Within RPBE, grain-boundary Cu in bcc Mo, S3 (111)[1-10] symmetric tilt boundary (0.69 nm² per solute atom) (remark: the same calculation in r2SCAN missed its lab check) is found to have an impurity segregation energy from substitutional solution in bulk molybdenum, energetically most favourable site (negative if bound) of -0.88 eV.